Simulation summary

According to r²SCAN on HSE06 geometries, a Se-on-Si substitution (Se$_\text{Si}$) in zinc blende SiGe (an ordered alloy, charge +1, spin 1/2, about Td symmetry, nucleus: Ge with 4 Si at 2.40 Å, 3.93 Å from the atom with the most spin, mean of 12 alike) has a net spin on the atom (in its Voronoi cell) of 0.003 electrons. At the HSE06 level, a complex of a La-on-Al substitution and a Si-on-Al substitution (La$_\text{Al}$–Si$_\text{Al}$) in sapphire (aluminum oxide) (charge 0, spin 1/2, about C1 symmetry, nucleus: Si with 3 O at 1.69 to 1.72 Å, part of the defect and with the most spin) (remark: this charge is never the stable one) shows a net spin on the atom (in its Voronoi cell) of 0.503 electrons, a net s spin on the atom (in its PAW sphere) of 0.220 electrons, a net p spin on the atom (in its PAW sphere) of 0.145 electrons and a net d spin on the atom (in its PAW sphere) of 0.008 electrons.